Simulation summary

1. diamond cubic Si [Fd-3m], Sn on Si's site next to a vacancy of Si, in its lowest form at each charge: DD-r²SCAN (remark: the spin is unsure) relaxation volume of the defect with charge 0 -10.4 Å3, strain derivative of the formation energy in charge state 0 under tensile biaxial strain in the (001) plane 81 meV/%, strain sensitivity of the defect formation energy under [110] uniaxial tensile stress, signed minimum over orientations (q = 0) -26 meV/%, strain sensitivity of the defect formation energy under [110] uniaxial tensile stress, signed maximum over orientations (q = 0) 102 meV/%
2. C [Fd-3m], B on C's site, in its lowest form at each charge: DFT-r2SCAN trace of the relaxation volume tensor for q = -1, E$_{F}$ at the VBM 1.8 Å3, ΔV$_{rel}$ (q = -1, E$_{F}$ = E$_{C}$) 1.0 Å3, slope of defect formation energy vs. (001) biaxial tensile strain, charge state -1, Fermi level at VBM -89 meV/%, formation energy change per unit tensile strain under [110] uniaxial stress, q = -1, E$_{F}$ at the valence band maximum -44 meV/%
3. alpha-aluminum(III) oxide [#167], $\mathrm{V_{O}}$ defect, most favourable atomic arrangement for each defect charge: DFT-r2SCAN (remark: not checked against measurements) trace of the relaxation volume tensor for q = +1, E$_{F}$ at the VBM 0.8 Å3, ΔV$_{rel}$ (q = +1, E$_{F}$ = E$_{C}$) 8.8 Å3
4. cubic NiAl (nickel monoaluminide) [#221], $\mathrm{S_{Ni}}$ defect: DFT-r2SCAN relaxation volume V$_{rel}$ calculated with a supercell of 216 lattice sites 7.2 Å3, d$_{min}$(defect–Al) 2.55 angstrom, QTAIM charge of the S defect atom -1.77 e